Calculated properties

Crystal; Symmetry; Case; Method; Remark; Result
B/Gd co-doped zinc-blende AlN (12.5% B and 12.5% Gd, as fractions of cation sites); -; zero pressure, one Al36B6Gd6N48 SQS; r²SCAN+rVV10; not checked against measurements; energy above the wurtzite phase 42.7 meV per formula unit
4H-SiC; P63mc; Si_C-Al_Si, on the quasi-cubic site of C and the quasi-cubic site of Si, net spin 1 μB at charge 0 and 0 μB at charge -1; r²SCAN + one-dimensional multiphonon theory with HSE06 coupling; "the pair isn't bound at some charges; from an extrapolated curve; other routes probably dominate; such values missed their lab check badly, and real capture can be far faster"; direct MPE hole capture cross section at 300 K (initial charge -1) 1.1e-18 cm²
cubic BN; -; C_B, charge +1, Td symmetry, atom: the defect's C, with 4 N as neighbours; r²SCAN; -; "maximum eigenvalue of the atom's 3×3 on-site Hessian block (all other atoms frozen) 40.1 eV/Å²; second-largest eigenvalue of the single-atom Hessian (all other atoms frozen) 39.8 eV/Å²; minimum principal value of the onsite force-constant tensor Φii (all other atoms clamped) 39.2 eV/Å²"
isolated slab with 8 metal-atom layers built from bulk ferroelectric Pca21 HfO2 in the (011) orientation; -; polar axis: c, cell: 1x2 (74 Å²), adsorbates: OH⁻ (positive face) and H⁺ (negative face), pairs per cell: 3; one-shot HSE06 on r²SCAN+rVV10 orbitals and geometries; "not checked against measurements; it may have no barrier to the lower form; sensitive to the arrangement of H; only metastable; the k-mesh can miss a band edge"; "ionisation energy I of the surface with negative bound charge 7.24 eV; EA (positive polar face) 1.92 eV; electron affinity of the negative polar surface 1.76 eV; theoretical energy gap (counting any surface states) 5.48 eV"
isolated slab with 8 metal-atom layers built from bulk ferroelectric Pca21 Hf0.5Zr0.5O2 in the (101) orientation; -; polar axis along c, alternating Hf and Zr planes, 1 HCl adsorbed per 37 Å² surface cell on each side; LDA on r²SCAN+rVV10 geometries; not checked against measurements; bulk energy of the parent phase with respect to monoclinic P21/c bulk 43.3 meV per cation
O* on Ir(111) in the presence of 2.5 adsorbed Me-amd per nm²; -; 1.61 nm² cell, Me-amd: N,N'-dimethylacetamidinate; r²SCAN+rVV10//rev-vdW-DF2; "the same calculation in rev-vdW-DF2 missed its lab check on clean surfaces; the clean surface's cell may differ in width"; adsorption energy difference from the bare surface (positive if weaker) -0.05 eV
As on Ga's site near the interface of HfO2 on GaAs(110); -; 7.1 Å into the GaAs from interface 2, the lower (110) face of GaAs against HfO2, at a site bonded to 4 As; HSE; one site in one model; "total spin moment in charge state 0 0.00 Bohr magnetons; shortest bond length of the As atom, to As, charge state 0 2.565 Å; IAO atomic charge of As for the defect in charge state 0 0.17 e"
SiH(CH3)3 on (CH3)3CN-precovered Mo(110) (2.9 (CH3)3CN/nm²); -; slab cell with a surface area of 1.75 nm²; rev-vdW-DF2; -; "C-Si bond length of the adsorbed species 1.88 Å; Si-H bond length of the adsorbed species 1.50 Å"
TiSi2; Fddd; free-standing 1.24 nm thick (111) film, with a the shortest axis and c the longest, 20 atomic layers, both faces Si-terminated and cut 0.28 Å above the next Si layer, with 4.4 Cl atoms/nm² adsorbed in an ordered layer on the top face, 300 K, current along [10-1]; PBEsol on rescaled r²SCAN geometries; not checked against measurements; "Sharvin conductance per unit width 5.81 G₀/nm; ballistic conductance normalised to cross-sectional area 0.364 ×10¹⁵ S/m²; ballistic conductance per unit area normalised by its bulk value 0.622; conductivity relative to bulk at the same constant relaxation time 0.303"
non-crystalline In-Ga oxide of metal composition In:Ga = 1:5; -; "O atom (bonded to 1 In and 2 Ga; 2.70 Å from the defect) at interstitial H (charge +1; as a hydroxyl; nearest metals Ga at 2.4 Å, Ga at 2.5 Å, Ga at 2.7 Å, Ga at 2.7 Å and In at 3.5 Å)"; LAK on r²SCAN geometries; "such values missed their lab check; a learned potential made the glass; includes a lasting rearrangement of the glass"; ¹⁷O quadrupole coupling constant (C_Q) 4.59 MHz
wurtzite AlN; -; Mg_Al-Ge_Al, ground-state configuration in each charge state; r²SCAN; not checked against measurements; "lowest principal value of the force dipole tensor at defect charge q = 0 (positive when it dilates the crystal) 6.2 eV; intermediate eigenvalue of the elastic dipole tensor in charge state 0 (positive for lattice expansion) 6.7 eV; largest principal value of the elastic dipole tensor in charge state 0 (positive for lattice expansion) 7.4 eV"
one copper atom incorporated on the titanium sublattice of Ti5Si3 at 1.1 Å below the Si/Ti-terminated (0001) face; -; -; rev-vdW-DF2; -; "vertical position of Cu above the clean surface's outermost atoms -1.06 Å; Cu offset from the lattice site 0.07 Å; shortest Cu–Si distance 2.47 Å; shortest Cu–Ti distance 2.74 Å; partial charge on Cu from Bader analysis -0.20 e; maximum displacement of the host atoms 0.10 Å"